Within SCAN, YCu2 (Imma, No. 74) is found to have a bulk modulus of 89 GPa. stibnite (antimony trisulfide) was studied in DFT (r2SCAN), where its bulk modulus equals 21 GPa. In experiments on it, the bulk modulus is 26.9 GPa.